Calculations on V_{O}-C_{O} in monoclinic zirconia [P21/c, no. 14] (charge +1, spin 1/2, on the O site with 4 Zr at a mean 2.21 Å and the O site with 3 Zr at a mean 2.09 Å, about C1 symmetry, nucleus: Zr with 6 O at 2.07 to 2.24 Å and 1 C at 2.38 Å, 2.38 Å from the atom with the most spin) with DD-PBE0 on HSE06 geometries (remark: this charge is never the stable one) yield a CQ(⁹¹Zr) of -22.7 MHz and a spin-up minus spin-down electron count in the atom's Voronoi cell of 0.049 electrons.